Computed values

| compound | symmetry | system | method | remark | ΔE_sub [eV] |
|---|---|---|---|---|---|
| SrSnO3 | Cmcm, #63 | Pb_{Sn}, sublattice concentration 1/6 | SevenNet-l3i5+D3(BJ) (machine-learned potential) | - | 2.53 |
| ordered W0.5Mo0.5S0.5Te1.5 | P3m1, #156 | Br_{S} (next to 3 Mo), sublattice concentration 1/6 | r2SCAN+rVV10 | - | 0.77 |
| HfTe5 | Cmcm | Sc substituting for Hf, 1 in 6 | DFT (LDA) | doubtful: it includes the strain energy of another functional's geometry | -0.31 |
| Lu2O3 | R-3c, #167 | S_{O}, sublattice concentration 1/18 | DFT-PBEsol | - | 3.38 |